Computed values

At the DFT-r2SCAN level, a Sn dopant on an In site (Sn_In) in Cu5In [P-62m] (on 1 of 6 sublattice sites) shows a substitution energy of 0.20 eV.
According to HISS, the neutral Sn vacancy (V_Sn) in Sr3Au2Sn2 [C2/m] (calculated in a cell of 28 atoms) has a density of states N(E) averaged over approximately EF ± 0.4 eV of 0.388 states/eV per atom.
According to DFT-r2SCAN, the neutral O vacancy (V_O) in ScTiO [P4/nmm] (calculated in a cell of 24 atoms) has a density of states N(E) averaged over approximately EF ± 0.4 eV of 0.773 states/eV per atom.
At the DFT (LDA) level, a (001) slab of NaScGe2O6 pyroxene (10.7 Å slab) shows an electron affinity (EA) of 4.28 eV.
According to vdW-DF2, a (001) slab of Mg2PdSn2 [I4_1/amd] (14.7 Å slab) has a work function of 3.74 eV.
At the vdW-DF-cx level, the (110) surface of Sb2OS2 [Cmc21] (3.7 Å film) shows an electron affinity (EA) of 4.08 eV.
At the r2SCAN+D3(BJ) level, a neutral H interstitial in TaS2H [R3m] (28-atom cell) shows a displacement d_max of the most displaced host atom of 0.029 Å.
At the SCAN level, Ca2CdSbBr3 [P4/mmm] shows a volume per atom of 31.5 Å3/atom.